| Compound | Symmetry | Theory | net magnetic moment μ [μ_B/atom] |
|---|---|---|---|
| hexagonal La-Mg-In compound LaMgIn | P-62m | r2SCAN meta-GGA | 0.00 |